Simulation summary

Co3Cu4Pt (P3m1) by SevenNet-0 (machine-learned potential) -> formation enthalpy 0.06 eV atom⁻¹
Mo3Ni (Pm-3m) by PET-OMat-S (machine-learned potential) -> lowest optical phonon frequency at Γ (imaginary shown as negative) 164.8 1/cm
TaVCN (R3m) by WC -> density of states within about 0.2 eV of the Fermi energy 0.417 states/eV per atom, average vF 4.759 10⁵ m/s
ZrTa2Nb3N6 (Cm), +1.5% uniaxial strain along [001] by PET-MAD-S 1.6 (machine-learned potential) -> strain energy per atom 3.156 meV atom⁻¹, uniaxial stress (+ tensile, − compressive) 6.160 GPa
Bi2CoFeO6 (R3) by RPBE -> largest local spin magnetic moment μ_spin 3.521 Bohr magnetons
ordered W0.5Mo0.5B2 (P-6m2) by DFT-PBEsol -> theoretical E_gap 0.00 eV
TlGaSSe, 2D slab by DFT-PBEsol -> lowest optical phonon frequency at Γ (imaginary shown as negative) 39.91 1/cm
Mg3Zn2CdS3Se3 (P31m) by DFT (r2SCAN) -> unit-cell parameter a 7.057 angstrom, lattice constant c 6.592 angstrom, D_calc 3.791 g cm⁻³, avg. NN distance rNN 2.424 angstrom
WC-type NbN, -3.6% biaxial strain in the (10-10) plane by DFT-PBE -> lowest optical phonon frequency at Γ (imaginary shown as negative) 552.2 1/cm
ordered PtS0.5Se1.5 (P3m1) by DFT-PBE -> theoretical E_gap 0.00 eV
GdLaP10 (P2_1/m) by PBE+U -> formation enthalpy -0.57 eV atom⁻¹
BiSbSe3, 2D slab by DFT-PBE -> conduction band minimum below the vacuum level 5.05 eV